First-principles data

[hybrid DFT (HSE06)] cadmium(II) selenide (space group #160), under uniaxial strain of -1% in the [1-100] direction (remark: without LO-TO splitting): highest zone-center phonon = 199 cm⁻¹
[DFT-PBEsol] ordered MgSe0.5Te0.5 (space group #160) (remark: without LO-TO splitting): highest zone-center phonon = 297 cm⁻¹
[EAM (force field)] L21 ZrPd2Al, +2% equibiaxial strain in (001) (remark: without LO-TO splitting): highest zone-center phonon = 220 cm⁻¹
[DFT (r2SCAN)] Mg3Hf3NiPd5 (space group #35), external pressure of 8 GPa (remark: without LO-TO splitting): highest zone-center phonon = 305 cm⁻¹